First-principles data

formula; space group; system; theory; ⟨dNN⟩ [Å]; film thickness measured between the outermost atomic centers [Å]; minimum nearest-neighbour distance [Å]
MgZnGa; C2/m, #12; (010) facet, 8.5-Å-thick slab; DFT (r2SCAN); 2.662; 6.842; 2.519